Computed values

BTaO4 in F-43m
functional: vdW-DF3-opt1
remark: without LO-TO splitting
highest-frequency Γ mode without LO–TO splitting: 1149 1/cm

HfFeGa5 in P4/mmm, uniaxial strain ε = -1.2% along [100]
functional: PET-OMAD-S (machine-learned potential)
remark: without LO-TO splitting
highest-frequency Γ mode without LO–TO splitting: 305 1/cm

gamma''-NbNi3, uniaxial strain ε = -1% along [001]
functional: r²SCAN
remark: without LO-TO splitting
highest-frequency Γ mode without LO–TO splitting: 246 1/cm

L12 VPt3, uniaxial strain ε = +1.5% along [001]
functional: GGA-PBEsol
remark: without LO-TO splitting
highest-frequency Γ mode without LO–TO splitting: 186 1/cm